Calculated properties

DFT (r2SCAN) run on La4OsI5 (C2/m) finished: density = 5.73 g/cm³, cohesive energy = 4.41 eV/atom, states at Fermi level = 0.57 per eV per atom
DFT (r2SCAN) run on VKSb (P4/nmm, tetragonal) finished: density = 3.96 g/cm³, energy above competing phases = 76 meV/atom, cohesive energy = 3.06 eV/atom, states at Fermi level = 0.31 per eV per atom